DFT results

With r2SCAN+rVV10, we obtain for a neutral Cd vacancy in LiCd2GaTe4 (I-4) (Cd-rich) an E$_{form}$ of 2.69 eV.
With DFT (r2SCAN), we obtain for a neutral Mn vacancy in MnPt7 (Fm-3m) (Mn-rich) an E$_{form}$ of 2.27 eV.
With DFT (r2SCAN), we obtain for the neutral V$_\text{Se}$ defect in Sc$_{5}$GeSe$_{5}$ (C2/m, no. 12) (in the selenium-rich limit) an E$_{form}$ of 4.34 eV.
With DFT (r2SCAN), we obtain for a neutral O vacancy in SmAlO3 (Pnma) (O-rich) an E$_{form}$ of 6.97 eV.
Calculations on a neutral Co vacancy in Mn3Co4Ge (Im-3m) (Co-rich) with DFT (r2SCAN) yield an E$_{form}$ of 2.09 eV.
Calculations on the neutral V$_\text{Ag}$ defect in Ag$_{2}$GeS$_{3}$ (Cmc2$_{1}$, no. 36) (in the silver-rich limit) with DFT (r2SCAN) yield an E$_{form}$ of 0.85 eV.
Calculations on the neutral V$_\text{Se}$ defect in AlSiSe$_{3}$ (P$\bar{3}$1m, no. 162) (in the selenium-rich limit) with r2SCAN+rVV10 yield an E$_{form}$ of 2.42 eV.
Calculations on the neutral V$_\text{O}$ defect in RuGaO$_{4}$ (P2$_{1}$/c, no. 14) (in the oxygen-rich limit) with DFT (r2SCAN) yield an E$_{form}$ of 2.20 eV.
With DFT (r2SCAN), we obtain for the neutral V$_\text{O}$ defect in GaSiO$_{3}$ (I4$_{1}$/a, no. 88) (in the oxygen-rich limit) an E$_{form}$ of 4.36 eV.
Calculations on a neutral Fe vacancy in Fe3Ni2 (P4/mmm) (Fe-rich) with DFT (r2SCAN) yield an E$_{form}$ of 1.87 eV.
Calculations on the neutral V$_\text{Se}$ defect in Ho$_{2}$TeSe$_{2}$ (Immm, no. 71) (in the selenium-rich limit) with r2SCAN+rVV10 yield an E$_{form}$ of 4.86 eV.
With DFT (r2SCAN), we obtain for the neutral V$_\text{Zn}$ defect in ordered Cu$_{2}$Hg$_{0.6}$Zn$_{0.4}$SnS$_{4}$ (C2, no. 5) (in the zinc-rich limit) an E$_{form}$ of 2.26 eV.
With DFT (r2SCAN), we obtain for the neutral Vac$_\text{Ge}$ defect in V$_{2}$GeN (P6$_{3}$/mmc, no. 194) (in the germanium-rich limit) an E$_{form}$ of 1.62 eV.
Calculations on the neutral V$_\text{O}$ defect in maricite NiNaPO$_{4}$ (in the oxygen-rich limit) with r2SCAN+U yield an E$_{form}$ of 4.83 eV.
With r2SCAN+rVV10, we obtain for the neutral V$_\text{Te}$ defect in TaCuAg$_{2}$Te$_{4}$ (P$\bar{4}$2m, no. 111) (in the tellurium-rich limit) an E$_{form}$ of 2.80 eV.
With DFT (r2SCAN), we obtain for a neutral Si vacancy in reidite (ZrSiO4) (I41/a) (Si-rich) an E$_{form}$ of 13.47 eV.
With r2SCAN+U, we obtain for the neutral V$_\text{O}$ defect in Nb$_{2}$Ni$_{4}$O$_{9}$ (Pbcn, no. 60) (in the oxygen-rich limit) an E$_{form}$ of 5.24 eV.
With DFT (r2SCAN), we obtain for the neutral V$_\text{Fe}$ defect in Pt$_{4}$Ni$_{4}$Fe (I4/mmm, no. 139) (in the iron-rich limit) an E$_{form}$ of 2.31 eV.
Calculations on the neutral V$_\text{O}$ defect in MnLaSrSbO$_{6}$ (Pc, no. 7) (in the oxygen-rich limit) with r2SCAN+U yield an E$_{form}$ of 4.45 eV.
Calculations on a neutral Pd vacancy in Cs2Pd3S4 (Fmmm) (Pd-rich) with r2SCAN+rVV10 yield an E$_{form}$ of 2.65 eV.
Calculations on a neutral O vacancy in Lu2TiO5 (Cmcm) (O-rich) with hybrid DFT (HSE06) yield an E$_{form}$ of 5.58 eV.
Calculations on the neutral V$_\text{O}$ defect in Y$_{2}$O$_{4}$ (C2/m, no. 12) (in the oxygen-rich limit) with DFT (r2SCAN) yield an E$_{form}$ of 0.67 eV.
With DFT (r2SCAN), we obtain for the neutral V$_\text{N}$ defect in NbTi$_{7}$N$_{8}$ (Fm$\bar{3}$m, no. 225) (in the nitrogen-rich limit) an E$_{form}$ of 2.73 eV.
With DFT (r2SCAN), we obtain for the neutral V$_\text{Mo}$ defect in α-MoMnO$_{4}$ (in the molybdenum-rich limit) an E$_{form}$ of 9.54 eV.
With DFT (r2SCAN), we obtain for the neutral V$_\text{O}$ defect in NbAlO$_{4}$ (Pbcn, no. 60) (in the oxygen-rich limit) an E$_{form}$ of 6.48 eV.
Calculations on the neutral V$_\text{Se}$ defect in HfLa$_{2}$Se$_{5}$ (Pnma, no. 62) (in the selenium-rich limit) with r2SCAN+rVV10 yield an E$_{form}$ of 3.16 eV.
Calculations on the neutral V$_\text{Fe}$ defect in Fe$_{4}$MnTi (F$\bar{4}$3m, no. 216) (in the iron-rich limit) with DFT (r2SCAN) yield an E$_{form}$ of 2.19 eV.
Calculations on a neutral Mn vacancy in ScMnGe (Pnma) (Mn-rich) with DFT (r2SCAN) yield an E$_{form}$ of 1.28 eV.
With DFT (PBEsol), we obtain for the neutral V$_\text{Mg}$ defect in Zn$_{2}$AuMg (I4/mmm, no. 139) (in the magnesium-rich limit) an E$_{form}$ of 0.40 eV.
Calculations on the neutral V$_\text{Ti}$ defect in Al$_{11}$NiTi$_{4}$ (P4mm, no. 99) (in the titanium-rich limit) with DFT (r2SCAN) yield an E$_{form}$ of 1.50 eV.
With DFT (r2SCAN), we obtain for the neutral V$_\text{Pt}$ defect in ZnPt$_{2}$Sr$_{3}$ (Pnma, no. 62) (in the platinum-rich limit) an E$_{form}$ of 1.95 eV.
With r2SCAN+U, we obtain for a neutral O vacancy in MnB2O4 (P21/c) (O-rich) an E$_{form}$ of 6.52 eV.